Relaxed structures from a DFT study of these cases:
- C on O's site with added H near the interface of amorphous Al2O3 on amorphous InGa3Zn2O8
- C on O's site near the interface of amorphous Al2O3 on amorphous InGa3Zn2O8

They can include metastable forms and reference structures, such as a clean host or a free molecule. Learned potentials proposed many of the starting structures, and made any amorphous part.

A periodic cell (Al52CGa30In10O157Zn20, charge +1, net moment 1 μB), relaxed in r2SCAN:
270
Lattice="11 0 0 0 11 0 0 0 25.3497" pbc="T T T"
Ga 8.275 3.972 0.24
O 7.799 9.397 0.175
O 0.227 9.931 0.258
In 2.448 3.925 0.427
O 5.517 7.184 0.573
Zn 7.453 0.337 0.676
Zn 3.538 0.717 0.707
Ga 9.518 9.134 0.898
Ga 5.472 5.247 0.957
Ga 3.413 7.371 0.955
O 3.619 5.496 1.113
O 8.885 5.548 1.064
O 5.735 3.231 1.184
O 1.487 7.766 1.152
In 10.946 6.236 1.25
O 8.957 2.894 1.566
O 0.302 1.012 1.746
O 2.928 2.324 1.686
Zn 10.893 2.893 1.692
O 3.235 10.142 1.747
Zn 1.387 9.722 1.886
O 8.915 10.593 2.094
O 6.202 0.395 2.194
O 0.743 4.494 2.293
O 9.806 7.843 2.294
Ga 5.986 2.15 2.624
Zn 8.228 6.455 2.705
O 3.919 7.843 2.73
O 5.956 5.558 2.775
O 7.181 8.059 3.017
Ga 10.209 0.416 3.142
Zn 8.705 3.73 3.259
Ga 5.578 7.324 3.373
Ga 2.76 2.047 3.472
Ga 3.82 9.916 3.46
In 7.238 10.062 3.476
O 0.319 9.875 3.578
O 0.87 6.756 3.787
O 4.587 2.595 3.871
O 7.266 2.55 3.874
Zn 4.752 4.638 3.943
Ga 10.637 8.11 3.938
Ga 1.194 4.851 4.056
O 2.845 0.39 4.184
O 9.97 1.943 4.217
O 8.678 5.326 4.25
Zn 2.73 7.153 4.214
O 5.377 9.767 4.435
O 1.686 2.988 4.594
O 3.037 5.255 4.614
O 8.65 10.757 4.898
O 2.912 8.902 4.976
Ga 8.263 1.609 5.147
Zn 1.525 10.297 5.086
O 5.146 7.211 5.187
Ga 5.344 2.485 5.597
O 5.838 4.266 5.677
O 10.091 8.146 5.66
Zn 10.73 2.916 5.841
O 0.456 4.792 5.808
O 6.561 1.171 5.969
Ga 4.526 8.833 5.976
In 7.838 5.028 6.177
O 8.731 2.928 6.448
In 2.376 4.013 6.525
Zn 4.807 5.884 6.497
Zn 10.809 6.476 6.637
In 9.138 9.67 6.715
O 3.901 2.342 6.815
O 1.028 10.479 6.881
O 4.423 10.488 7.013
O 7.109 9.276 7.239
Ga 6.234 10.873 7.233
Zn 2.253 0.901 7.32
O 1.034 2.494 7.399
O 9.211 5.854 7.448
O 1.347 7.235 7.553
O 3.542 5.176 7.733
O 6.386 6.019 7.658
O 4.272 8.074 7.77
Ga 1.025 8.958 7.949
O 9.118 0.377 8.005
In 8.162 2.233 8.449
Ga 4.562 1.986 8.547
O 10.223 9.036 8.541
O 6.216 1.165 8.621
Zn 2.891 6.756 8.733
Ga 3.94 9.776 8.738
In 6.267 7.87 8.767
O 3.264 0.807 9.08
Ga 5.727 4.911 9.058
Ga 0.491 2.657 9.174
O 7.332 4.023 9.197
Zn 9.01 5.117 9.191
O 2.213 9.406 9.288
O 9.792 3.234 9.485
O 4.685 3.432 9.633
O 5.497 9.649 9.733
Ga 9.766 10.931 9.739
O 1.692 3.908 9.877
Ga 9.614 7.944 9.918
O 0.362 0.949 10.002
O 4.974 6.366 9.953
O 7.878 7.393 9.98
O 8.307 1 10.448
O 10.184 6.259 10.358
Zn 2.034 0.026 10.478
Zn 6.468 0.179 10.487
O 2.223 6.947 10.7
Ga 3.265 3.463 10.796
O 9.861 9.489 11.014
In 0.843 5.383 11.191
In 9.05 2.614 11.601
Zn 7.902 6.334 11.68
Ga 4.471 6.445 11.741
O 2.842 10.049 11.901
O 3.583 4.807 12.031
Ga 2.227 8.335 11.961
O 5.577 0.735 12.063
C 2.772 1.988 12.069
O 10.939 3.48 12.064
O 8.216 4.486 12.148
Ga 0.779 1.722 12.44
O 6.14 6.853 12.419
O 10.171 0.928 12.793
Ga 9.872 9.153 12.841
O 3.488 1.742 13.025
O 3.604 7.548 12.982
O 8.521 7.862 13.005
O 0.624 8.329 13.015
Zn 4.424 10.305 13.003
O 0.689 5.597 13.286
Ga 6.143 1.829 13.37
O 8.01 2.12 13.635
O 5.972 3.64 13.635
Ga 6.766 8.125 13.592
Zn 4.12 4.138 13.727
Al 7.783 4.076 13.813
Al 0.107 4.051 13.901
O 6.265 9.892 13.865
O 1.105 2.594 14.029
Al 0.722 7.042 14.252
O 9.674 9.998 14.475
Ga 9.387 0.922 14.579
O 9.476 4.066 14.634
O 3.431 9.414 14.731
O 7.444 5.582 14.801
Al 3.778 7.601 14.873
O 4.172 5.72 15.021
O 5.466 1.327 15.105
O 5.772 7.576 15.152
O 2.107 6.874 15.273
O 10.345 7.21 15.311
O 3.248 3.413 15.438
Al 6.329 10.791 15.396
Al 5.833 5.757 15.641
Al 1.442 2.499 15.749
Al 8.799 6.395 15.685
Al 2.266 10.27 15.651
O 0.839 4.304 15.755
Al 2.529 5.138 15.787
O 7.959 0.307 15.901
O 10.447 1.877 15.947
Al 9.958 8.92 15.888
O 2.277 0.962 15.96
Al 4.74 2.665 16.117
O 8.3 8.128 16.112
O 0.685 9.56 16.098
Al 9.706 3.502 16.394
O 5.774 4.087 16.469
O 5.683 9.722 16.621
Al 6.641 8.163 16.74
O 8.049 2.821 16.986
O 8.949 5.141 16.962
O 3.974 7.674 17.047
O 6.639 6.326 17.225
Al 7.272 4.379 17.385
O 2.852 10.152 17.419
Al 7.954 1.14 17.475
O 4.335 1.908 17.633
O 2.574 5.247 17.553
Al 4.322 9.27 17.628
O 1.566 2.568 17.707
Al 2.686 1.064 17.877
Al 1.045 9.56 17.859
Al 2.813 6.89 18.117
O 10.355 3.47 18.171
O 10.223 9.094 18.2
Al 1.196 4.321 18.311
O 1.422 7.932 18.326
O 6.559 0.535 18.376
O 9.402 0.799 18.445
O 0.959 0.214 18.533
Al 10.945 1.79 18.457
O 6.858 8.486 18.503
O 0.141 5.733 18.557
Al 9.49 5.036 18.934
Al 7.26 6.768 18.956
Al 10.739 7.41 19.008
O 7.52 4.721 19.108
O 9 6.827 19.112
Al 5.174 1.494 19.194
O 4.62 9.323 19.399
Al 9.506 10.283 19.369
O 3.385 0.878 19.604
Al 6.441 9.953 19.561
O 3.501 6.748 19.732
O 1.898 4.248 20.039
O 5.982 6.377 20.121
O 0.508 1.912 20.184
O 6.014 2.79 20.168
O 8.046 10.211 20.274
Al 1.044 0.185 20.455
Al 6.165 4.603 20.527
O 2.122 9.746 20.541
O 5.604 0.342 20.605
Al 4.898 7.747 20.564
O 9.841 4.696 20.66
O 0.174 7.473 20.724
Al 3.813 10.464 20.703
Al 2.977 5.461 20.805
O 10.515 10.339 20.768
Al 1.33 3.026 21.216
O 6.268 8.778 21.211
O 4.394 4.535 21.338
Al 1.728 8.175 21.515
Al 6.617 1.66 21.554
Al 0.094 5.801 21.567
O 3.653 8.303 21.788
O 8.294 2.354 21.94
O 1.871 6.28 21.908
Al 7.63 9.639 21.909
O 7.213 4.859 22.015
Al 8.88 4.205 22.079
O 1.04 0.453 22.249
O 2.711 2.45 22.219
O 0.485 4.008 22.384
O 3.898 10.942 22.503
Al 4.159 3.365 22.647
Al 10.65 10.237 22.59
O 7.007 0.128 22.748
O 9.115 9.085 22.713
O 5.637 2.425 22.847
O 9.807 5.973 22.813
O 0.849 8.876 23.013
Al 2.492 0.856 23.057
O 5.034 6.45 23.179
Al 6.579 5.786 23.393
Al 4.22 7.94 23.415
Al 9.281 7.479 23.53
Al 5.372 10.849 23.525
Al 8.712 1.756 23.571
O 10.013 0.572 23.886
O 9.282 3.608 23.895
O 7.58 7.155 23.939
O 5.449 9.142 24.003
Al 0.053 4.009 24.06
O 4.04 3.5 24.405
O 2.914 8.049 24.578
O 2.107 0.578 24.71
Al 5.696 2.604 24.762
O 6.634 4.627 24.786
Al 1.079 8.43 24.763
O 5.12 0.867 24.934
O 7.511 1.956 24.865
O 0.903 5.221 24.979
O 10.293 7.739 24.96
Al 6.603 8.222 25.01
O 0.545 2.643 25.07
Al 0.408 0.788 25.249

A periodic cell (Al52CGa30In10O157Zn20, charge -2), relaxed in r2SCAN:
270
Lattice="11 0 0 0 11 0 0 0 25.3497" pbc="T T T"
Ga 8.38 3.88 0.241
O 7.897 9.366 0.232
O 0.31 9.886 0.287
In 2.522 3.872 0.474
Zn 7.65 0.344 0.721
Zn 3.626 0.633 0.698
O 5.613 7.176 0.711
Ga 9.616 9.06 0.937
Ga 5.554 5.218 0.976
Ga 3.46 7.325 1.016
O 3.699 5.45 1.141
O 5.801 3.163 1.21
O 8.984 5.433 1.15
O 1.532 7.705 1.196
In 0.014 6.162 1.264
O 8.997 2.78 1.61
O 3.007 2.241 1.691
Zn 10.939 2.822 1.717
O 3.323 10.031 1.71
O 0.377 0.945 1.801
Zn 1.46 9.693 1.925
O 6.312 0.318 2.137
O 9.04 10.539 2.13
O 0.827 4.415 2.3
O 9.894 7.764 2.319
Ga 6.066 2.053 2.618
O 6.034 5.476 2.797
Zn 8.316 6.317 2.78
O 3.958 7.755 2.794
O 7.303 7.938 3.048
Ga 10.318 0.334 3.238
Zn 8.763 3.559 3.336
Ga 5.66 7.258 3.368
Ga 3.875 9.761 3.446
In 7.337 9.964 3.411
Ga 2.862 1.952 3.484
O 0.419 9.782 3.63
O 7.329 2.357 3.925
O 4.686 2.47 3.864
Zn 4.822 4.521 3.933
O 0.973 6.675 3.852
Ga 10.736 8.023 3.958
O 2.898 0.259 4.106
Ga 1.303 4.742 4.065
O 10.017 1.831 4.345
O 8.731 5.16 4.312
O 5.49 9.621 4.293
Zn 2.821 7.079 4.372
O 1.776 2.888 4.576
O 3.124 5.166 4.582
O 8.718 10.605 4.885
O 3.071 8.839 5.062
O 5.273 7.103 5.195
Zn 1.708 10.243 5.186
Ga 8.298 1.433 5.252
Ga 5.496 2.347 5.591
O 5.944 4.164 5.608
O 9.968 7.884 5.588
O 0.486 4.653 5.768
Zn 10.67 2.889 6.035
Ga 4.845 8.785 5.977
O 6.652 1.021 6.092
In 7.825 4.927 6.225
Zn 4.82 5.744 6.457
O 8.734 2.783 6.558
In 2.377 3.806 6.573
Zn 10.76 6.271 6.588
In 9.002 9.398 6.632
O 4.029 2.43 6.692
O 0.539 10.225 6.654
O 4.652 10.39 6.909
O 6.96 8.964 7.032
O 9.221 5.648 7.504
O 1.246 7.08 7.502
O 0.969 2.51 7.572
O 3.475 5.156 7.618
Ga 6.408 10.735 7.564
Zn 1.329 0.623 7.73
O 6.35 5.83 7.692
O 4.246 7.99 7.79
Ga 0.799 8.772 7.839
O 8.462 0.041 8.039
Ga 4.383 1.918 8.416
O 10.014 8.87 8.485
Ga 3.862 9.769 8.541
In 8.104 2.176 8.554
O 3.149 0.612 8.661
O 6.102 1.288 8.684
Zn 2.822 6.665 8.668
In 6.161 7.735 8.758
O 2.065 9.383 8.965
Ga 5.699 4.758 9.134
Zn 9.097 4.974 9.293
O 0.1 0.565 9.384
O 7.348 3.961 9.354
O 5.626 9.802 9.41
Ga 0.663 2.612 9.624
O 9.826 3.072 9.57
O 4.503 3.362 9.558
O 1.657 4.313 9.725
Ga 9.483 10.787 9.694
Ga 9.457 7.878 9.947
O 4.974 6.246 9.97
O 7.743 7.315 10.008
Zn 1.916 0.009 10.238
O 10.178 6.279 10.342
Zn 6.251 0.322 10.538
O 8.198 0.976 10.525
Ga 3.054 3.449 10.748
O 2.386 6.998 10.746
O 9.696 9.427 11.022
C 2.017 1.85 11.074
In 0.87 5.525 11.219
O 3.156 9.827 11.283
In 9.07 2.643 11.636
Zn 7.657 6.311 11.728
Ga 4.258 6.488 11.691
O 5.289 1.144 12.005
O 10.8 3.777 11.983
O 3.544 4.743 12.021
Ga 2.257 8.456 11.981
Zn 3.462 0.511 12.207
O 8.079 4.498 12.175
O 5.94 7.031 12.375
Ga 1.011 1.612 12.7
O 10.203 1.191 12.851
Ga 9.792 9.077 12.862
O 8.441 7.806 13.02
O 0.621 8.365 12.987
O 3.425 7.525 13.101
Ga 6.12 1.913 13.407
O 0.765 5.676 13.359
O 1.926 0.126 13.472
Ga 6.673 8.291 13.523
O 7.963 2.181 13.648
Al 0.027 4.125 13.684
Zn 4.058 4.232 13.748
O 5.918 3.713 13.768
O 6.592 10.088 13.779
Al 7.772 4.113 13.864
O 1.204 2.873 14.054
Al 0.767 7.123 14.295
O 9.702 10.052 14.426
Ga 9.428 0.992 14.576
O 9.527 4.121 14.623
O 7.467 5.629 14.829
Al 3.738 7.559 14.891
O 5.498 1.391 15.13
O 4.185 5.754 15.069
O 5.771 7.656 15.117
O 3.375 9.365 15.136
Al 2.023 10.542 15.097
O 10.354 7.326 15.301
Al 6.481 10.892 15.309
O 2.087 6.873 15.387
O 3.272 3.47 15.492
Al 5.86 5.83 15.657
Al 8.799 6.52 15.687
Al 1.447 2.549 15.811
O 8.077 0.417 15.915
O 10.531 1.948 15.92
Al 2.549 5.175 15.903
Al 9.973 9.033 15.925
O 2.302 1.002 16.044
O 0.701 9.709 16.031
Al 4.797 2.753 16.145
O 8.301 8.235 16.107
O 0.863 4.319 16.151
Al 9.867 3.629 16.403
O 5.823 4.172 16.525
O 5.778 9.855 16.527
Al 6.624 8.256 16.741
Al 4.104 9.437 16.755
O 9.035 5.248 16.947
O 8.144 2.93 16.958
O 4.115 7.723 17.045
O 6.707 6.417 17.212
Al 7.364 4.479 17.37
Al 8.049 1.265 17.474
O 2.711 5.348 17.649
O 4.383 1.996 17.656
O 2.958 10.263 17.686
O 1.615 2.566 17.82
Al 1.203 9.672 17.761
Al 2.759 1.084 17.916
O 10.268 9.154 18.118
O 10.374 3.507 18.234
Al 1.244 4.384 18.23
Al 2.947 7.029 18.163
O 1.488 8.014 18.249
O 6.622 0.667 18.335
O 9.435 0.861 18.503
O 6.936 8.593 18.471
O 0.955 0.232 18.612
Al 0.005 1.847 18.56
O 0.199 5.789 18.576
Al 7.334 6.888 18.94
Al 9.551 5.107 18.963
Al 10.838 7.486 18.963
O 7.598 4.826 19.098
O 9.077 6.916 19.127
Al 5.224 1.609 19.204
Al 6.474 10.116 19.386
Al 9.552 10.288 19.353
O 3.493 0.991 19.679
O 4.826 9.396 19.676
O 3.543 6.856 19.8
O 1.94 4.288 20.046
O 6.061 2.955 20.128
O 6.05 6.485 20.107
O 8.054 10.113 20.24
O 0.545 1.916 20.283
Al 1.071 0.173 20.494
Al 6.243 4.742 20.528
O 5.811 0.511 20.628
O 2.207 9.776 20.61
O 9.883 4.732 20.682
O 0.292 7.527 20.686
Al 4.996 7.87 20.66
Al 3.876 10.526 20.679
Al 3.019 5.511 20.796
O 10.526 10.342 20.796
Al 1.397 3.072 21.23
O 4.448 4.62 21.377
Al 6.661 1.865 21.48
Al 0.143 5.852 21.535
Al 1.838 8.17 21.542
O 6.344 8.608 21.643
O 1.898 6.262 21.935
O 3.689 8.223 21.915
Al 7.711 9.586 21.901
O 8.347 2.359 21.976
O 7.286 4.897 22.039
Al 8.982 4.241 22.157
O 1.105 0.411 22.297
O 2.771 2.473 22.254
O 0.498 3.989 22.407
O 4.016 10.957 22.489
Al 10.727 10.183 22.611
Al 4.212 3.425 22.671
O 9.196 9.06 22.73
O 5.715 2.498 22.846
O 9.87 6.048 22.768
O 7.205 0.105 22.867
Al 2.579 0.847 23.059
O 0.921 8.835 23.05
O 5.092 6.38 23.418
Al 8.537 1.363 23.46
Al 6.668 5.767 23.465
Al 4.309 7.903 23.504
Al 5.475 10.801 23.532
Al 9.334 7.479 23.565
O 10.032 0.472 23.895
O 9.338 3.772 23.95
Al 0.106 3.951 24.088
O 7.667 7.114 24.062
O 5.471 9.146 24.169
O 4.1 3.489 24.435
O 2.977 8.003 24.648
O 2.174 0.556 24.715
Al 5.759 2.6 24.775
O 6.707 4.576 24.841
Al 1.155 8.38 24.794
O 5.17 0.875 24.889
O 7.597 1.924 24.865
O 0.992 5.15 25.006
O 10.365 7.694 24.993
O 0.56 2.575 25.105
Al 6.67 8.202 25.093
Al 0.467 0.735 25.264

A periodic cell (Al52CGa30In10O157Zn20, charge -1, net moment 1 μB), relaxed in r2SCAN:
270
Lattice="11 0 0 0 11 0 0 0 25.3497" pbc="T T T"
O 7.886 9.378 0.203
Ga 8.344 3.94 0.292
O 0.297 9.917 0.286
In 2.522 3.908 0.459
Zn 7.586 0.327 0.662
Zn 3.616 0.669 0.702
O 5.604 7.195 0.681
Ga 9.6 9.096 0.935
Ga 5.541 5.24 0.96
Ga 3.453 7.368 0.996
O 3.688 5.489 1.13
O 8.969 5.509 1.109
O 5.818 3.199 1.204
O 1.531 7.744 1.178
In 0.014 6.205 1.254
O 9.024 2.849 1.613
O 3.013 2.288 1.683
Zn 10.964 2.869 1.741
O 3.306 10.074 1.713
O 0.372 0.986 1.799
Zn 1.447 9.716 1.932
O 6.284 0.357 2.12
O 9.014 10.57 2.112
O 0.839 4.477 2.305
O 9.891 7.796 2.32
Ga 6.056 2.087 2.626
O 6.021 5.51 2.784
Zn 8.32 6.382 2.779
O 3.956 7.815 2.772
O 7.276 8.005 3.028
Ga 10.287 0.372 3.218
Ga 5.649 7.29 3.325
Zn 8.77 3.598 3.355
Ga 3.869 9.845 3.449
In 7.304 10.028 3.419
Ga 2.841 2.014 3.473
O 0.395 9.825 3.627
O 7.325 2.399 3.918
O 4.67 2.515 3.88
Zn 4.82 4.555 3.928
O 0.993 6.734 3.853
Ga 10.732 8.063 3.967
O 2.86 0.328 4.096
Ga 1.31 4.821 4.075
O 10.011 1.891 4.315
O 8.727 5.22 4.307
Zn 2.838 7.155 4.36
O 5.458 9.799 4.363
O 1.778 2.966 4.581
O 3.142 5.231 4.656
O 8.697 10.674 4.885
O 5.239 7.24 5.147
O 3.044 8.924 5.053
Zn 1.667 10.322 5.172
Ga 8.292 1.501 5.258
Ga 5.438 2.405 5.628
O 5.918 4.209 5.622
O 9.995 7.938 5.617
O 0.526 4.721 5.803
Zn 10.683 2.951 5.954
Ga 4.775 8.905 5.995
O 6.638 1.121 6.131
In 7.821 4.981 6.228
Zn 4.849 5.871 6.369
O 8.749 2.845 6.554
In 2.428 3.89 6.57
Zn 10.753 6.313 6.628
In 8.983 9.455 6.626
O 0.57 10.279 6.694
O 3.985 2.416 6.768
O 4.564 10.509 7.025
O 6.916 9.078 7.052
O 0.956 2.567 7.546
O 9.205 5.711 7.533
O 1.287 7.084 7.527
Ga 6.377 10.83 7.519
O 6.349 5.97 7.635
O 3.701 5.112 7.686
O 4.218 8.06 7.747
Zn 1.338 0.669 7.774
Ga 0.82 8.785 7.821
O 8.482 0.119 8.033
Ga 4.329 1.917 8.507
In 8.027 2.242 8.548
O 10.021 8.902 8.48
Ga 3.837 9.798 8.637
O 6.05 1.267 8.748
Zn 2.873 6.667 8.663
In 6.136 7.797 8.748
Ga 5.447 4.819 8.938
O 3.023 0.734 8.956
O 2.054 9.389 9.002
O 7.131 4.013 9.21
Zn 8.835 5.074 9.298
Ga 0.539 2.844 9.398
O 0.13 0.592 9.453
O 9.714 3.197 9.592
O 1.645 4.555 9.562
O 5.516 9.751 9.568
O 4.396 3.348 9.674
Ga 9.482 10.806 9.663
O 4.841 6.322 9.903
Ga 9.425 7.912 9.923
O 7.713 7.327 10.003
Zn 1.743 10.92 10.318
O 10.034 6.284 10.435
O 8.212 0.987 10.533
Zn 6.255 0.314 10.55
Ga 2.919 3.63 10.737
O 2.346 7.07 10.787
O 9.722 9.444 11.017
C 1.328 2.538 11.235
In 0.817 5.644 11.153
O 3.033 9.956 11.352
In 9.234 2.538 11.646
Zn 7.768 6.273 11.715
Ga 4.282 6.521 11.674
O 0.3 3.537 11.899
Ga 2.224 8.473 12.007
O 5.259 1.06 12.062
O 8.351 4.454 12.13
O 3.497 4.835 12.059
O 5.996 6.88 12.374
Ga 1.158 1.296 12.753
Ga 9.791 9.09 12.848
Zn 4.08 10.698 12.812
O 10.288 1.069 12.878
O 8.406 7.861 13.009
O 0.606 8.34 13.006
O 3.57 7.693 13.063
O 0.616 5.633 13.265
Ga 6.166 1.926 13.361
Ga 6.627 8.221 13.482
O 2.141 10.956 13.537
O 8.016 2.104 13.594
O 6.037 3.733 13.632
Zn 4.173 4.211 13.695
O 6.19 10.015 13.728
Al 7.9 4.073 13.793
Al 0.277 4.013 13.857
O 1.338 2.614 14.023
Al 0.72 7.048 14.261
O 9.701 10.015 14.447
O 9.61 3.937 14.536
Ga 9.443 0.951 14.586
O 7.558 5.585 14.771
Al 3.784 7.535 14.882
O 4.239 5.727 15.019
O 5.491 1.39 15.082
O 5.823 7.607 15.114
O 2.12 6.817 15.249
O 3.459 9.335 15.185
Al 2.084 10.469 15.208
O 10.366 7.279 15.328
Al 6.398 10.852 15.282
O 3.334 3.44 15.456
Al 5.928 5.778 15.592
O 0.897 4.292 15.739
Al 8.8 6.504 15.723
Al 1.542 2.5 15.792
Al 2.586 5.133 15.821
O 8.014 0.368 15.852
O 10.569 1.873 15.944
Al 10.003 8.995 15.934
O 2.369 0.963 16.072
O 8.332 8.226 16.117
O 0.722 9.665 16.053
Al 4.814 2.712 16.153
Al 9.848 3.537 16.35
O 5.868 4.126 16.46
O 5.795 9.799 16.54
Al 6.667 8.215 16.741
Al 4.141 9.354 16.849
O 8.157 2.857 16.925
O 9.067 5.167 16.893
O 4.101 7.627 17.023
O 6.778 6.361 17.158
Al 7.39 4.414 17.344
Al 8.023 1.189 17.442
O 2.647 5.287 17.576
O 4.406 1.972 17.668
O 1.643 2.602 17.746
O 2.948 10.212 17.681
Al 1.202 9.632 17.797
Al 2.773 1.053 17.927
Al 2.926 6.951 18.145
O 10.292 9.131 18.137
O 10.419 3.491 18.165
O 1.489 7.96 18.238
O 6.617 0.608 18.328
O 9.439 0.821 18.445
Al 1.297 4.339 18.368
Al 0.003 1.814 18.481
O 6.933 8.518 18.478
O 0.98 0.242 18.567
O 0.231 5.744 18.575
Al 9.571 5.063 18.922
Al 7.34 6.813 18.933
Al 10.841 7.447 18.961
O 7.623 4.761 19.067
O 9.09 6.862 19.058
Al 5.24 1.567 19.221
Al 9.547 10.279 19.349
Al 6.455 10.041 19.405
O 4.772 9.337 19.584
O 3.459 0.972 19.672
O 3.541 6.778 19.767
O 1.979 4.255 20.082
O 6.037 6.4 20.066
O 0.554 1.934 20.211
O 6.094 2.864 20.175
O 8.053 10.127 20.221
Al 1.083 0.188 20.465
Al 6.237 4.659 20.534
O 5.739 0.421 20.593
Al 4.99 7.819 20.596
O 2.187 9.765 20.58
O 9.899 4.736 20.654
O 0.265 7.507 20.689
Al 3.885 10.491 20.658
Al 3.037 5.497 20.844
O 10.534 10.365 20.775
Al 1.396 3.027 21.249
O 4.462 4.584 21.381
Al 0.137 5.841 21.55
Al 1.814 8.185 21.537
O 6.362 8.596 21.497
Al 6.692 1.698 21.565
O 1.888 6.263 21.939
O 3.686 8.208 21.859
Al 7.68 9.617 21.892
O 8.374 2.382 21.953
O 7.29 4.9 22.024
Al 8.97 4.243 22.1
O 1.095 0.462 22.258
O 2.777 2.467 22.265
O 0.487 3.975 22.396
O 3.983 10.932 22.478
Al 10.705 10.238 22.601
Al 4.23 3.396 22.677
O 9.18 9.096 22.723
O 7.082 0.13 22.75
O 9.85 6.003 22.796
O 5.722 2.475 22.856
O 0.907 8.879 23.031
Al 2.57 0.838 23.053
Al 6.658 5.785 23.435
O 5.079 6.388 23.37
Al 9.329 7.496 23.547
Al 4.293 7.91 23.466
Al 5.447 10.813 23.518
Al 8.785 1.763 23.577
O 10.078 0.572 23.909
O 9.345 3.618 23.932
O 7.654 7.139 24.013
Al 0.123 3.969 24.086
O 5.478 9.139 24.103
O 4.114 3.503 24.436
O 2.967 8.033 24.616
O 2.171 0.56 24.708
Al 5.763 2.593 24.774
O 6.72 4.611 24.822
Al 1.144 8.424 24.782
O 5.166 0.87 24.895
O 7.588 1.949 24.875
O 0.976 5.191 24.985
O 10.36 7.725 24.971
O 0.602 2.616 25.114
Al 6.663 8.214 25.062
Al 0.48 0.767 25.283
